First-principles data

compound & case & method & remark & result \\
\hline
otherwise H-covered Si(001)-2×1 & reaction SiH3* + H* → SiH2* + H2(g) (elimination from an adsorbed fragment; the group's H leaves with the other site's H) at the two atoms of one dimer (Si-SiH3 and Si-H), 2.36 nm² cell & r2SCAN+rVV10 & not checked against measurements; the path's product lies well above the lowest & ΔE‡_rev (adsorbed products) 0.10 eV \\
hydroxylated α-cristobalite SiO2(101) with 4.9 single silanols per nm² & reaction O-Sn(NMe2)3* → O-Sn(NMe2)(NMeCH2)* + HNMe2 (hydrogen transfer between ligands; following O-H* + Sn(NMe2)4 → O-Sn(NMe2)3* + HNMe2; the grafted Sn is bonded to one O of the surface), 1.63 nm² cell & ωB97M-V//r2SCAN+rVV10 with a CCSD(T) cluster correction & not checked against measurements; a lower path may exist; other bonds change too & ΔE‡_rev (adsorbed products) 2.32 eV \\
otherwise H-passivated Si(001)-2×1 surface & reaction BH3(g) → BH2* + H* (dissociative adsorption; BH2 goes to the Ge atom and H to the Si atom) at the two atoms of one dimer (bare Si and bare Ge), 2.36 nm² cell & ωB97M-V//r2SCAN+rVV10 with a CCSD(T) cluster correction & r2SCAN+rVV10 missed its lab check on barriers; other bonds change too & barrier for the reverse reaction 0.18 eV \\
AlN(10-10) with each topmost Al capped by one NH2 and each topmost N by one H & etch step *Al + *NH2 + HF(g) + HF(g) → *Al-F + HF(g) + NH3(g) (HF turning NH2 into NH3, with a second HF as the proton's relay), 0.93 nm² cell & RPBE//r2SCAN+rVV10 & not checked against measurements; a higher saddle may lie on the way; the saddle covers only a later part of the step; the saddle covers only part of the step & ΔE‡_rev (adsorbed products → TS) 0.05 eV \\
beta-Si3N4 (0001) surface bearing 6.0 NH2 and 6.0 NH per nm² & etch step (*N)2(*NH)Si(NH2) + HF(g) + HF(g) → (*N)2(*NH)SiF + HF(g) + NH3(g) (HF replacing NH2, with a second HF as the proton's relay), 1.50 nm² cell & RPBE//r2SCAN+rVV10 & r2SCAN+rVV10 missed its lab check on barriers; a higher saddle may lie on the way; the saddle covers only a later part of the step; the saddle covers only part of the step & barrier for the reverse step, starting from the adsorbed products 1.70 eV \\
oxygen vacancy near the a-Al2O3/a-InGa3Zn2O8 interface & 5.1 Å into the amorphous Al2O3 from interface 2, total charge +2, reaction: H in the O vacancy + H on a nearby anion → the vacancy + H2 & DFT-HSE06 & one path at one site in one model; the H2 is bound to the site; not checked against measurements & reverse energy barrier 0.07 eV \\
Si dangling bond (two O neighbors and one Si neighbor) near the interface between SiO2 and Si0.75Ge0.25(110) pseudomorphically strained to Si & 1.4 Å into the amorphous SiO2 from interface 1, total charge -1, reaction: Si-H + H in a bond of the channel → bare Si + H2 & HISS & one path at one site in one model; the bonds that change differ from those named; the products have a lower arrangement; the same calculation in HSE06 missed its lab check & reverse energy barrier 0.77 eV; total-energy change from initial to final state 1.64 eV \\
bare (110) facet of In0.5Ga0.5As & etch step *AsH2 + *AsH → *As + AsH3(g) (AsH3 forming from AsH2 and a neighbouring AsH; once the site has reacted with 3 HF), 1.46 nm² cell & RPBE//r2SCAN+rVV10 & not checked against measurements; a higher saddle may lie on the way; the alloy is an ordered stand-in; the initial surface may have a lower form; the saddle covers only a later part of the step; the saddle covers only part of the step & barrier for the reverse step, starting from the adsorbed products 0.24 eV \\
a C dangling bond (backed by three Si) near the interface of Al2O3 on 4H-SiC(0001) & 1.0 Å into the 4H-SiC from interface 2, the C face, (000-1), of 4H-SiC against Al2O3, total charge +1, reaction: C-H → bare C + H in a nearby bond & DFT-HSE06 & one path at one site in one model; the products have a lower arrangement; this method missed its lab check & reverse energy barrier 1.91 eV; total-energy change from initial to final state 0.91 eV \\
Re(0001) with a terrace F coverage of 1.0 nm⁻² & etch step *ReO3 + *F → ReO3F(g) (the Re is an adatom, and takes F from the terrace), 1.05 nm² cell & r2SCAN+rVV10 & not checked against measurements; the product is barely a minimum & barrier for the reverse step, starting from the adsorbed products 0.02 eV \\
threefold-coordinated Si atom bonded to two Si and one O, close to the HfSiO4/Si(001) interface & 0.7 Å into the Si from interface 1, the upper (001) face of Si against HfSiO4, total charge 0, reaction: Si• + H2 → Si-H + H & r2SCAN+rVV10 & one path at one site in one model; the released atom ends up bonded, not free; the products have a lower arrangement; the same calculation in HSE06 missed its lab check & reverse energy barrier 0.73 eV; total-energy change from initial to final state -0.09 eV \\
fluorinated β-Ga2O3(010), with 11.6 F per nm² & ligand transfer F* + HCl → Cl* + HF, which hands Cl to a top Ga atom (originally bonded to 3 F and 2 O), 1.37 nm² cell & rev-vdW-DF2//r2SCAN+rVV10 & r2SCAN+rVV10 missed its lab check on barriers; a higher saddle may lie on the way; the saddle covers only a later part of the step; the saddle covers only part of the step; the saddle may be that of another motion; the surface is metastable, as it has a lower form & barrier for the reverse step, starting from the adsorbed products 0.78 eV \\
regular silicon-oxygen bond near the interface of amorphous HfO2 on amorphous SiO2 & 1.3 Å into the amorphous SiO2 from interface 1, total charge 0, reaction: Si-O + H2 → Si-H + H-O & HISS & one path at one site in one model; the products have a lower arrangement; not checked against measurements & reverse energy barrier 1.08 eV; total-energy change from initial to final state 3.08 eV \\
bare amorphous InGaZnO4 surface & etch step *Zn + *OH + HF(g) → *Zn-F + H2O(g) (HF turning OH into H2O, with its F going to Zn; once the site has reacted with 1 HF), 1.16 nm² cell & HSE06-D3(BJ)//r2SCAN+rVV10 & not checked against measurements; a barrierless path may exist; one patch of a glass that a learned potential made; other bonds change too; the saddle may be that of another motion & barrier for the reverse step, starting from the adsorbed products 1.22 eV; effective barrier including desorption, defined as the largest rise from any state to a later state 1.67 eV \\
pristine monoclinic HfO2(001) & etch step *HfF2 + HF(g) → *HfF2-F + H (on 1 O) (HF splitting its H-F bond; once the site has reacted with 2 HF), 1.06 nm² cell & rev-vdW-DF2//r2SCAN+rVV10 & not checked against measurements; a barrierless path may exist; a higher saddle may lie on the way; a lower path may exist; the product is barely a minimum; the saddle covers only a later part of the step; the saddle covers only part of the step; the saddle may be that of another motion; the surface is metastable, as it has a lower form & reverse activation barrier, Ea,rev 0.01 eV \\
regular O site near the interface between amorphous In3GaZn2O8 and amorphous HfO2 on top of it & 2.8 Å into the amorphous In3GaZn2O8 from interface 2, total charge +1, reaction: O-H → H on another O, sought towards the channel's middle & HISS & one path at one site in one model; the products have a lower arrangement; not checked against measurements & reverse energy barrier 0.47 eV; total-energy change from initial to final state -0.40 eV \\
dangling bond on an N atom bonded to two Si and one Ga, near Si3N4/polar-GaN interfaces & 1.5 Å into the amorphous Si3N4 from interface 1, the Ga face, (0001), of GaN against Si3N4, total charge 0, reaction: N• + H2 → N-H + H & DFT-r2SCAN & one path at one site in one model; the released atom ends up bonded, not free; not checked against measurements & reverse energy barrier 1.84 eV \\
oxygen vacancy near the GeO2/Ge(001) interface & 0.6 Å into the amorphous GeO2 from interface 1, total charge 0, reaction: Ge-Ge + HF → Ge-F + H-Ge & r2SCAN+rVV10 & one path at one site in one model; the bonds that change differ from those named; may include a change elsewhere in the stack; the products have a lower arrangement; not checked against measurements & reverse energy barrier 1.61 eV; total-energy change from initial to final state -0.65 eV \\
a Si dangling bond (backed by three O) near the interface of SiO2 on Si(001) (model 4) & 3.3 Å into the amorphous SiO2 from interface 1, total charge 0, reaction: Si• + H2 → Si-H + H & DFT-HSE06 & one path at one site in one model; the products have a lower arrangement; this method missed its lab check & reverse energy barrier 0.25 eV; total-energy change from initial to final state 0.26 eV \\
undercoordinated C atom with three Si neighbours near the interface of 4H-SiC/SiO2 on the polar faces of the 4H-SiC & 0.8 Å into the 4H-SiC from interface 2, the C face, (000-1), of 4H-SiC against SiO2, total charge +1, reaction: among the atoms of C-H + H in a bond of the channel, a step that breaks C-H and Si-H and forms C-H and C-Si & DFT-HSE06 & one path at one site in one model; a more direct path may be much lower; the products have a lower arrangement; this method missed its lab check & reverse energy barrier 0.87 eV \\
threefold-coordinated Si atom bonded to two Si and one O, close to the HfO2/Si(001) interface & 0.6 Å into the Si from interface 2, the lower (001) face of Si against HfO2, total charge 0, reaction: Si-H + H′2 → Si-H′ + HH′ & r2SCAN+rVV10 & one path at one site in one model; the products have a lower arrangement; the same calculation in HSE06 missed its lab check & reverse energy barrier 1.32 eV \\
Nb(110) with 3.3 F per nm² on its terrace & etch step *NbO + *F → NbOF(g) (the Nb is an adatom, and takes F from the terrace), 1.23 nm² cell & rev-vdW-DF2//r2SCAN+rVV10 & not checked against measurements & barrier for the reverse step, starting from the adsorbed products 0.42 eV \\
vacant O site near the boundary between HfO2/SiO2 and a Si0.75Ge0.25(001) layer constrained to the in-plane Si lattice constant & 0.7 Å into the amorphous SiO2 from interface 1, the upper (001) face of Si0.75Ge0.25 against SiO2, total charge 0, reaction: Si-Si + H2 → Si-H + H-Si & RPBE & one path at one site in one model; not checked against measurements & reverse energy barrier 2.23 eV \\
(0001) surface of LaF3 & ligand transfer F* + Sn(acac)2 → acac* + SnF(acac), which hands acac to a top La atom (originally bonded to 9 F), 1.33 nm² cell & rev-vdW-DF2//r2SCAN+rVV10 & r2SCAN+rVV10 missed its lab check on barriers; a higher saddle may lie on the way; a lower path may exist; the saddle covers only a later part of the step; the saddle covers only part of the step & barrier for the reverse step, starting from the adsorbed products 0.26 eV \\